Calculated properties

| formula | system | method | remark | result |
|---|---|---|---|---|
| α-quartz SiO2(0001) (9.7 geminal silanols nm⁻²) | band of the bend of OH bonded to Si (mixed with the antisymmetric Si-O stretch of OH bonded to Si; 6 modes per cell) at the reacting site before the step O-H* + HfCl4 → O-HfCl3* + HCl, 1.4 nm² per periodic cell | r2SCAN+rVV10 | such values missed their lab check in r2SCAN+rVV10 | ν̃_harm of the band's lowest-wavenumber component 1000 1/cm; harmonic wave number of the uppermost mode in the band 1081 1/cm; harmonic vibrational wavenumber for light polarised along the surface normal 1035 1/cm; harmonic wavenumber for an electric field parallel to the surface 1041 1/cm |
| otherwise H-covered Si(110) | band of the bend of GeH bonded to Ge and two Si (2 modes per cell) at the reacting site after the step GeH4(g) → GeH3* + H* (at two bonded surface atoms (bare Ge and bare Ge)), 1.3 nm² cell | r2SCAN+rVV10 | the product may have lower forms | ν̃_harm of the band's lowest-wavenumber component 573 1/cm; harmonic wave number of the uppermost mode in the band 581 1/cm |
| (0001) surface of β-Si3N4 bearing 6.0 NH2 and 6.0 NH per square nanometer | band of the bend of NH bonded to two Si (3 modes per cell) at the reacting site before the step N-H* + HfCl4 → N-HfCl3* + HCl, 1.5 nm² per periodic cell | r2SCAN+rVV10 | such values missed their lab check in r2SCAN+rVV10 | ν̃_harm of the band's lowest-wavenumber component 1208 1/cm; harmonic wave number of the uppermost mode in the band 1229 1/cm; harmonic vibrational wavenumber for light polarised along the surface normal 1226 1/cm; harmonic wavenumber for an electric field parallel to the surface 1214 1/cm |